formula, symmetry, system, functional, result
intermetallic MgIrGa, #107, +2% equibiaxial strain in (001), DFT-LDA, V/N 14.8 Å³ per atom
Cl6K2Si, #225, -, WC, G_VRH 8.98 GPa; Young's modulus (Voigt–Reuss–Hill average) 22.70 GPa; c11 24.16 GPa; c12 11.90 GPa; c44 11.61 GPa